Simulation summary

According to DFT-HSE06, gallium(III) oxide [R-3] (at a pressure of 6 GPa) has a calculated band gap of 4.90 eV. In the lab, Ga2O3 (C2/m) at ambient pressure shows a band gap of 4.8 eV (approximate).